{"formula": "HoFeO3 perovskite", "xc": "r²SCAN+U", "hole effective mass along a [m_e]": 2.5, "hole effective mass along c [m_e]": 2.8, "m*h,b [m_e]": 4.0}
{"formula": "Al1 Br5 Cs2 Hg1", "sg": "I4mm", "xc": "r²SCAN+rVV10", "theoretical lowest direct bandgap [eV]": 3.73, "theoretical band gap in the presence of spin-orbit coupling [eV]": 3.46}
{"formula": "Al1 In1 Ti2", "sg": "Pmmn", "xc": "DFT-r2SCAN", "theoretical energy band gap [eV]": 0.00}
{"formula": "β-NH4LiSO4", "sg": "Pna2_1", "xc": "DFT-r2SCAN", "E(VB) − E(VB−1) [eV]": 0.00}
{"formula": "Au1 Ba1 Ca2 Sr1", "sg": "P4/mmm", "xc": "DFT-r2SCAN", "reflection dip wavelength λ_dip [nm]": 480, "dip reflectivity R_dip [%]": 53}
{"formula": "RbLiPbCl4", "sg": "P21/m", "xc": "r²SCAN+rVV10", "magnitude of e²qQ/h at the Li site [MHz]": 0.028, "position of the highest-frequency peak in the lithium NQR spectrum [MHz]": 0.014, "Vzz(Pb) [×10²¹ V/m²]": 15.3, "EFG asymmetry parameter η at the Pb site": 0.43}
{"formula": "Ce2 Ge3 O9", "sg": "P-1", "xc": "r²SCAN+U", "splitting between the top valence band and the next same-spin band [eV]": 0.01, "energy offset to the valence-band maximum of the other spin channel [eV]": 2.66}
{"formula": "B1 Pd5 Sc1", "sg": "P4/mmm", "xc": "DFT-r2SCAN", "interband imaginary permittivity ε″ at 0.5 eV": 20, "interband imaginary permittivity ε″ at 0.75 eV": 20, "interband imaginary permittivity ε″ at 1 eV": 23, "interband imaginary permittivity ε″ at 1.25 eV": 26, "interband imaginary permittivity ε″ at 1.5 eV": 20, "interband imaginary permittivity ε″ at 2 eV": 18}
{"formula": "B1 K3 S11 Ta2", "sg": "Cc", "xc": "r²SCAN+rVV10", "ΔHf [eV/atom]": -1.02}
{"formula": "Pd2 Pt1 Sr1", "sg": "R-3m", "xc": "DFT-r2SCAN", "interband imaginary permittivity ε″ at 3 eV": 10, "interband imaginary permittivity ε″ at 5 eV": 5.1}
{"formula": "OsBr6F2", "sg": "P21/c", "xc": "DFT-HSE06", "theoretical energy band gap [eV]": 1.74}
{"formula": "HoPtIn", "sg": "P-62m", "xc": "DFT-r2SCAN", "ratio of absorption cross-section to particle volume for a small sphere suspended in water at wavelengths of 400 to 700 nm [μm²/μm³]": 15, "ratio of absorption cross-section to particle volume for a small sphere suspended in water at wavelengths of 700 to 1350 nm [μm²/μm³]": 7.4}